- BeCdSe2 (space group Pmc21), As substituting for Se (site 1 of 2), 1 in 16: DFT-r2SCAN substitution energy 2.36 eV
- Ta3AlC2 MAX phase, Mg atom occupying an Al lattice site (Mg_Al), 1 out of 8: DFT-HSE06 substitution energy 0.96 eV
- triclinic Hf5S4Se6 (space group #2), As atom occupying a S lattice site (As_S) (site 2 of 2), 1 out of 8: DFT-r2SCAN (remark: doubtful: it includes the strain energy of another functional's geometry) substitution energy 2.86 eV
- orthorhombic Ca2Bi2O7 (space group #74), Zr atom occupying a Bi lattice site (Zr_Bi) (site 1 of 2), 1 out of 8: DFT-PBEsol substitution energy -5.66 eV
- tetragonal CuTiGe (space group #139), Al atom occupying a Ge lattice site (Al_Ge), 1 out of 18: DFT (LDA) (remark: doubtful: it includes the strain energy of another functional's geometry) substitution energy 0.83 eV
- triclinic BiTeO4 (space group #1), Sb atom occupying a Te lattice site (Sb_Te) (3-fold site), 1 out of 8: PET-OMat-S (machine-learned potential) substitution energy -0.06 eV
- Ti5Pt3 (space group Cmmm), Pd substituting for Pt (next to 4 Pt and 8 Ti), 1 in 12: DFT-PBEsol substitution energy 0.72 eV
- monoclinic CaLa2CoBi (space group #10), Ce atom occupying a La lattice site (Ce_La), 1 out of 12: DFT-r2SCAN (remark: doubtful) substitution energy -0.28 eV
- orthorhombic Al6As5Sb (space group #25), Ge atom occupying an Al lattice site (Ge_Al) (site 1 of 4), 1 out of 12: vdW-DF3-opt1 (remark: doubtful: it includes the strain energy of another functional's geometry) substitution energy 1.64 eV
- tetragonal Rh4ZnGe2 (space group #123), In atom occupying a Zn lattice site (In_Zn), 1 out of 4: DFT-PBEsol substitution energy 1.10 eV
- tetragonal Zr2Si (dizirconium silicide) (space group #140), Pb atom occupying a Si lattice site (Pb_Si), 1 out of 8: MACE-MPA-0 (machine-learned potential) substitution energy 2.55 eV
- LaPd4Al (space group Cmmm), Sc substituting for La, 1 in 6: PET-OMAD-S (machine-learned potential) substitution energy 0.52 eV
- rhombohedral SrCu3 (space group #166), Au atom occupying a Cu lattice site (Au_Cu) (site 1 of 2), 1 out of 24: DFT-r2SCAN substitution energy -0.80 eV
- orthorhombic Zr2IBr5 (space group #38), S atom occupying an I lattice site (S_I), 1 out of 4: DFT (LDA) (remark: doubtful: it includes the strain energy of another functional's geometry) substitution energy -0.52 eV
- cubic MnAl12 (space group #204), Re atom occupying a Mn lattice site (Re_Mn), 1 out of 4: DFT-HSE06 substitution energy -2.71 eV
- tetragonal CaMg2Pd9 (space group #123), Pb atom occupying a Mg lattice site (Pb_Mg), 1 out of 4: DFT-HSE06 (remark: doubtful: it includes the strain energy of another functional's geometry) substitution energy 0.43 eV
- monoclinic PdNiAu2Sn4 (space group #10), Al atom occupying a Sn lattice site (Al_Sn) (6-fold site), 1 out of 16: DFT-HSE06 (remark: doubtful: it includes the strain energy of another functional's geometry) substitution energy -0.20 eV
- monoclinic Fe5Al (space group #12), Mn atom occupying a Fe lattice site (Mn_Fe) (next to 8 Fe), 1 out of 20: MACE-MPA-0 (machine-learned potential) substitution energy 0.28 eV
- tetragonal MgNi2P2 (space group #139), Mn atom occupying a Ni lattice site (Mn_Ni), 1 out of 10: DFT-PBEsol substitution energy 0.00 eV
- monoclinic LaScNiS3 (space group #11), Se atom occupying a S lattice site (Se_S) (4-fold site), 1 out of 12: DFT (LDA) (remark: doubtful: it includes the strain energy of another functional's geometry) substitution energy 0.64 eV
- NiAs-type BaO (space group P63/mmc), Gd substituting for Ba, 1 in 18: DFT-r2SCAN (remark: doubtful) substitution energy -0.37 eV
- tetragonal Ta2Mo3 (space group #139), vanadium atom occupying a Mo lattice site (14-fold site), 1 out of 15: DFT-PBEsol substitution energy 0.20 eV
- Ti3WSi8 (space group C222), Ge substituting for Si (next to 9 Si, 4 Ti and 1 W), 1 in 16: DFT-HSE06 (remark: doubtful: it includes the strain energy of another functional's geometry) substitution energy 0.46 eV
- awaruite (Ni3Fe), Si atom occupying a Ni lattice site (Si_Ni), 1 out of 24: DFT-r2SCAN substitution energy -0.46 eV